Computed values

DFT-r2SCAN gives Ta₃B₂S (P6₃/mmc) a reflectance at 450 nm of 44 %, a reflectance at 550 nm of 49 %, a reflectance at 633 nm of 50 % and a reflectance at 650 nm of 51 %.
DFT-r2SCAN gives Ba2SrPt2 (P4/mbm) a reflectance at 450 nm of 40 %, a reflectance at 550 nm of 36 %, a reflectance at 633 nm of 35 % and a reflectance at 650 nm of 35 %.
DFT-r2SCAN gives Sc₂RhSn₆ (Cmmm) a reflectance at 450 nm of 56 %, a reflectance at 550 nm of 55 %, a reflectance at 633 nm of 58 % and a reflectance at 650 nm of 58 %.
DFT-r2SCAN predicts that Hf₃Pd₂PtAl₃ (P6̄) has a reflectance at 450 nm of 54 %, a reflectance at 550 nm of 56 %, a reflectance at 633 nm of 55 % and a reflectance at 650 nm of 55 %.
DFT-r2SCAN predicts that Pd3Ag4Au2 (C2/m) has a reflectance at 450 nm of 53 %, a reflectance at 550 nm of 57 %, a reflectance at 633 nm of 61 % and a reflectance at 650 nm of 61 %.
DFT-r2SCAN predicts that Mg4Sn3 (Immm) has a reflectance at 450 nm of 78 %, a reflectance at 550 nm of 75 %, a reflectance at 633 nm of 68 % and a reflectance at 650 nm of 68 %.
DFT-r2SCAN predicts that Sc₅Pt₂As (I4/mcm) has a reflectance at 450 nm of 35 %, a reflectance at 550 nm of 42 %, a reflectance at 633 nm of 49 % and a reflectance at 650 nm of 52 %.
DFT-r2SCAN predicts that Sr₃Pd₂₀Ge₆ (Fm3̄m) has a reflectance at 450 nm of 48 %, a reflectance at 550 nm of 48 %, a reflectance at 633 nm of 57 % and a reflectance at 650 nm of 58 %.
DFT-r2SCAN gives V₄WMn₅ (P4/mmm) a reflectance at 450 nm of 48 %, a reflectance at 550 nm of 47 %, a reflectance at 633 nm of 49 % and a reflectance at 650 nm of 49 %.
DFT-r2SCAN gives Ru₄PtGa₅ (P4/mmm) a reflectance at 450 nm of 46 %, a reflectance at 550 nm of 40 %, a reflectance at 633 nm of 36 % and a reflectance at 650 nm of 36 %.
DFT-r2SCAN predicts that Mg₃Zr (Pm3̄m) has a reflectance at 450 nm of 43 %, a reflectance at 550 nm of 42 %, a reflectance at 633 nm of 48 % and a reflectance at 650 nm of 47 %.
DFT-r2SCAN predicts that Sm₂Cu₂In (P4/mbm) has a reflectance at 450 nm of 46 %, a reflectance at 550 nm of 46 %, a reflectance at 633 nm of 50 % and a reflectance at 650 nm of 51 %.